Simulation summary

[PBE0-D3(BJ)] gas-phase reaction SnMe3(OSiH3) → SnMe3 + OSiH3: Sn-O distance to the leaving ligand in the reactant = 1.987 Å, total Wiberg-Mayer bond order to the leaving ligand = 0.66, relaxed force constant of the bond that breaks = 279 N/m, Bader charge on the leaving ligand in the reactant = -0.72 e, electronic dissociation energy to unrelaxed fragments = 437 kJ/mol
[PBE0-D3(BJ)] gaseous NHI2: dipole moment = 0.97 D, HOMO energy = -7.08 eV, calculated HOMO-LUMO gap = 3.99 eV, zero-point energy = 40.2 kJ/mol, standard entropy at 298 K = 313 J/(mol K), harmonic wavenumber of the strongest infrared band = 3503 cm-1
[r2SCAN+rVV10] OH-terminated α-Al2O3(0001) with a bridging-OH coverage of 15.3 per nm², reaction O-H* + Ru(EtCp)(dmpd) → O-Ru(EtCp)* + Hdmpd (first ligand exchange; dmpd = 2,4-dimethylpentadienyl), 1.37 nm² surface cell (remark: the saddle covers only part of the step): H-C distance at the transition state (a bond that the reaction forms) = 1.09 Å, Ru-O distance at the transition state (a bond that the reaction forms) = 2.50 Å, O-H distance at the transition state (a bond that the reaction breaks) = 4.09 Å, Ru-C distance at the transition state (a bond that the reaction breaks, shortest of 5) = 2.20 Å, Ru-C distance at the transition state (a bond that the reaction breaks, longest of 5) = 3.92 Å, lower bound on the transition state's imaginary frequency = 47 cm-1
[r2SCAN + harmonic transition-state theory] hafnium nitride (space group Fm-3m), H interstitial migration, without tunneling correction (remark: not checked against measurements): log10 of the diffusivity in m²/s (100 °C) = -25.6, log10 of the diffusivity in m²/s (400 °C) = -16.8, log10 of the diffusivity in m²/s (800 °C) = -12.7, activation energy of diffusion (Arrhenius slope at 400 °C) = 1.47 eV, log10 of the diffusion prefactor D0 in m²/s (400 °C) = -5.8
[DFT-r2SCAN] copper (space group Fm-3m), cleavage through a sheet of Zr on Cu sites in the (111) plane, Zr areal density 4.52 nm⁻², i.e. 1 per 4 in-plane primitive cells, uncharged cell, interlayer spacing 2.06 Å at the cut (remark: not checked against measurements): change in the rigid work of separation per Zr atom (from the pure crystal's) = -0.44 eV, peak traction (in rigid separation) = 19.7 GPa, relative change in the peak traction (from the pure crystal's) = -11.3 %
[r2SCAN-D4//ωB97X-D3(BJ)] the gas-phase ion-pair formation e⁻ + c-C4F6 → C4F5⁺ (SMILES F[C]1C(F)=C(F)C1(F)F) + F⁻ + e⁻, parent molecule: hexafluorocyclobutene (remark: not checked against measurements): thermochemical threshold energy at 0 K = 9.60 eV
[transition-state theory with Eckart tunneling on CCSD(T)//ωB97X-D3(BJ)] gas-phase reaction CH3CH2OH + cyclo[CH2SiH2CH2SiH2] → CH3CH2OSiH2CH2SiH2CH3, second reactant: a molecular model of a carbosilane ring of two Si; surface modeled: a low-k organosilicate (remark: not checked against measurements): log10 of the rate constant in cm³ molecule⁻¹ s⁻¹ (100 °C, high-pressure limit) = -30.1, log10 of the rate constant in cm³ molecule⁻¹ s⁻¹ (200 °C, high-pressure limit) = -26.8, log10 of the rate constant in cm³ molecule⁻¹ s⁻¹ (300 °C, high-pressure limit) = -24.6, log10 of the rate constant in cm³ molecule⁻¹ s⁻¹ (400 °C, high-pressure limit) = -23.1
[RPBE//rev-vdW-DF2] Mo3Si (space group Pm-3n), (210) surface, outer planes as cut: Si/Mo/Mo4Si/Mo at depths of 0.0/0.5/1.1/1.6 Å (remark: not checked against measurements): work function = 4.32 eV
[DFT-r2SCAN] Al3Ni5 (space group Cmmm), vacant Ni site, Wyckoff multiplicity 4, site symmetry ..2/m, a < b: relaxation volume (128-site supercell) = -2.6 Å³
[a mean-field microkinetic model on optB88-vdW//rev-vdW-DF2 (worse than guessing on published processes)] three-step thermal ALD of rhodium on the Rh(111) surface with a Rh(hfacac)(CO)2–NH3–H2 pulse sequence, doses: 10 Pa for 2 s then 100 Pa for 10 s then 100 Pa for 10 s, with 5 s purges, hfac: hexafluoroacetylacetonate (remark: this model missed its lab check; the model has no sink for the precursor's carbon, so any that stays limits growth; no sign that the precursor is stable; the window has gaps): highest temperature of the ALD window (scanned from 50 to 400 °C) = 400 °C
[RPBE//r2SCAN+rVV10] otherwise uncovered silicon (001) surface with 2×1 periodicity, reaction H* + H* → H2(g) (recombinative desorption) at neighbouring atoms of two dimers in one row (Si-H and C-H), 2.36 nm² surface cell (remark: not checked against measurements; a state with two lone dangling bonds may have a lower, spin-polarized form): reaction energy (to the separated products) = 1.53 eV, reaction energy (to the adsorbed products, before desorption) = 1.53 eV, desorption energy of the gaseous product = -0.01 eV
[r2SCAN+rVV10] bare W(110), reaction Hhfac → hfac* + H* (by O-H scission; Hhfac = hexafluoroacetylacetone (enol)), 1.13 nm² cell: Bader charge of the reacting W atom at the transition state = 0.36 e, Bader charge of the reacting H atom at the transition state = 0.32 e
[rev-vdW-DF2] elementary step SiHCH3* + * → SiCH3* + H* on Ru(0001): Si-H distance in the transition state (breaking bond) = 2.34 Å, magnitude of the transition state's imaginary frequency (rigid slab) = 323 cm-1, net Bader charge on the adsorbate in the transition state = 0.42 e, zero-point correction to the forward barrier = -0.04 eV
[DFT-r2SCAN] amorphous In-Zn-O with In:Zn = 1:1, 36 In atoms, defect-free quenched configuration #3 (remark: not checked against measurements; a learned potential made the glass): mean initial-state In 1s binding-energy shift (of the 15 bonded to 5 O, relative to the mean of all) = 0.12 eV, mean initial-state In 1s binding-energy shift (of the 21 bonded to 6 O, relative to the mean of all) = -0.09 eV
[ωB97M-V//r2SCAN+rVV10] amorphous HfO2 surface bearing 6.7 OH groups per nm², reaction [C2H5O]* + HfI4 → I* + [C2H5O]HfI3 at a full inhibitor layer of ethanol (bound by EtOH + OH* → C2H5O* + H2O; 5.9 per nm²), 1.19 nm² supercell (remark: not checked against measurements; in the adsorbed product the ligand only bridges to the surface; one patch of a glass that a learned potential made): reaction energy (from the separated reactants to the adsorbed products) = -1.08 eV
[ωB97M-V//ωB97X-D3(BJ)] gaseous VMe3, name: trimethylvanadium: V 3d share of the extra electron's orbital in the relaxed anion = 79 %, V 4s share of the extra electron's orbital in the relaxed anion = 16 %, root-mean-square radius of the extra electron's orbital in the relaxed anion = 1.4 Å